Computed values

We ran DFT-LDA on Co2SiO4 (Fd-3m) (remark: doubtful: the average over energy may be far from the value at the Fermi level itself, and can even change the other way) and found that its density of states within about 0.4 eV of the Fermi energy is 0.576 states/eV per atom. We ran SCAN on Fe2CdSr3O6 (C2/m) and found that its density of states within about 0.4 eV of the Fermi energy is 0.161 states/eV per atom, its spin polarisation of the electronic states near the Fermi level is -19.22 % and its largest single-site spin moment (m_max) is 3.453 μ_B. We ran r²SCAN+rVV10 on InB5N5P (P3m1) and found that its density of states within about 0.4 eV of the Fermi energy is 0.142 states/eV per atom. We ran rSCAN on Ruddlesden–Popper V2Sr3O7 (+2% uniaxial strain along [001], other dimensions held) and found that its density of states within about 0.4 eV of the Fermi energy is 0.313 states/eV per atom. When CrVSe2 (C2/m) (+2% biaxial strain in the (001) plane) is calculated with GGA-PBEsol, the density of states within about 0.4 eV of the Fermi energy is 0.658 states/eV per atom and the largest single-site spin moment (m_max) is 3.185 μ_B. We ran PBE+D3(BJ) on Hf5S6Se2Te2 (Cm) (-1% uniaxial strain along [100]) (remark: doubtful) and found that its density of states within about 0.4 eV of the Fermi energy is 0.128 states/eV per atom. When Bi2Pd3S2 (C2/m) (on the lattice of Ni3Bi2S2) is calculated with GGA-PBE, the density of states within about 0.4 eV of the Fermi energy is 0.355 states/eV per atom. When NiCoFe14 (Cmmm) (+2% biaxial strain in the (001) plane) is calculated with GGA-PBE, the density of states within about 0.4 eV of the Fermi energy is 0.794 states/eV per atom, the spin polarisation of the electronic states near the Fermi level is -6.20 % and the largest single-site spin moment (m_max) is 2.591 μ_B.